{"compound": "clean (10-10)-oriented AlN surface", "system": "Al atom (bonded to 3 Cl, and to 2 N and Al of the surface) of intact adsorbed AlCl3, coverage 1.08 × 10¹⁴ cm⁻²", "method": "r²SCAN ΔSCF on r²SCAN+rVV10 geometries", "remark": "not checked against measurements; at best metastable, as a reacted form is lower", "EB(Al 2p3/2) − EB(Al 2p3/2 of Al bonded to 3 Cl in gas-phase AlCl3) [eV]": -2.37, "initial-state Al 2p3/2 chemical shift referenced to Al bonded to 3 Cl atoms in the free AlCl3 molecule [eV]": -0.66, "electronic relaxation part of the aluminum 2p3/2 XPS shift, referenced to Al attached to 3 Cl in AlCl3 vapour [eV]": -1.71}
{"compound": "clean (110)-oriented RuAl surface", "system": "surface Al atom (bonded to 6 Ru and 3 Al, and to N and C of the adsorbate; 0.3 Å below the adsorbate-free surface's top heavy atom) beside intact adsorbed pyridine, coverage 1.00 × 10¹⁴ cm⁻²", "method": "RPBE ΔSCF on r²SCAN+rVV10 geometries", "remark": "its lab check passed, but had no case like this", "Al 2p3/2 BE shift from the substrate signal [eV]": 0.51}
{"compound": "fluorinated α-Al2O3(1-102), with 8.2 terminal F and 8.2 bridging F per nm²", "system": "surface Al atom (bonded to 5 O and F; 3.2 Å below the surface's top heavy atom; one of 10 alike)", "method": "r²SCAN ΔSCF on r²SCAN+rVV10 geometries", "remark": "its lab check passed, but had no case like this; the surface is metastable, as it has a lower form", "Al 2p3/2 BE shift from the substrate signal [eV]": 0.30, "initial-state term of ΔEB(Al 2p3/2) relative to the substrate line [eV]": 0.15, "Al 2p3/2 XPS shift due to final-state effects, measured from the substrate's own peak [eV]": 0.15}
{"compound": "bare β-Si3N4(0001)", "system": "Al atom (bonded to 3 C, and to N of the surface) of intact adsorbed AlMe3, coverage 0.67 per nm²", "method": "r²SCAN ΔSCF on r²SCAN+rVV10 geometries", "remark": "not checked against measurements; the surface is metastable, as it has a lower form; at best metastable, as a reacted form is lower", "Al 2p3/2 XPS binding energy relative to that of Al with 3 C neighbours in trimethylaluminium vapour [eV]": 1.70, "initial-state part of the Al 2p3/2 shift (relative to Al bonded to 3 C in gaseous AlMe3) [eV]": 3.39, "final-state (screening) part of the Al 2p3/2 shift (relative to Al bonded to 3 C in gaseous AlMe3) [eV]": -1.69}
{"compound": "α-cristobalite SiO2(101) slab with single (Q3) silanols at a coverage of 4.9 nm⁻²", "system": "Al atom (bonded to O and 2 C, and to O of the surface) of intact adsorbed AlMe2(OiPr), coverage 0.61 × 10¹⁴ cm⁻²", "method": "PBEsol ΔSCF on r²SCAN+rVV10 geometries", "remark": "not checked against measurements", "Al 2p3/2 binding energy shift vs. gaseous dimethylaluminum isopropoxide (reference Al bonded to O and 2 C) [eV]": -0.59}
{"compound": "clean (110)-oriented NiAl surface", "system": "surface Al atom (bonded to 6 Ni and 4 Al, and to Cl of the adsorbate; 0.1 Å below the adsorbate-free surface's top heavy atom; one of 3 alike) beside reacted WCl6 (split into Cl4W (on Al and Ni) and 2 × Cl (on Al and Ni)), coverage 1.08 × 10¹⁴ cm⁻²", "method": "PBEsol ΔSCF on r²SCAN+rVV10 geometries", "remark": "its lab check passed, but had no case like this; other products may be lower", "Al 2p3/2 BE shift from the substrate signal [eV]": 0.44}
{"compound": "amorphous InGaZnO4 with 6.9 OH groups/nm²", "system": "Al atom (in AlClHO; bonded to O and Cl, and to 2 O of the surface) of the adsorbed product of the step O-AlMeCl* + H2O → O-AlCl(OH)* + CH4 (earlier: AlMe2Cl monomer binds at O-H and loses Me as CH4), coverage 0.86 × 10¹⁴ cm⁻²", "method": "PBEsol ΔSCF on r²SCAN+rVV10 geometries", "remark": "not checked against measurements; one small patch, and a learned potential made the glass; the surface is metastable, as it has a lower form; the product may have lower forms", "Al 2p3/2 binding energy shift relative to Al bonded to 2 C and Cl in gas-phase AlMe2Cl [eV]": -1.36}
{"compound": "bare Cu(111) surface", "system": "Al atom (bonded to F and 2 C, and to 2 Cu of the surface) of intact adsorbed AlMe2F, coverage 1.14 × 10¹⁴ cm⁻²", "method": "RPBE ΔSCF on r²SCAN+rVV10 geometries", "remark": "not checked against measurements", "core-level Al 2p3/2 binding-energy shift (relative to Al bonded to F and 2 C in gaseous AlMe2F, after adding the adsorbate-free surface's work function) [eV]": -3.18}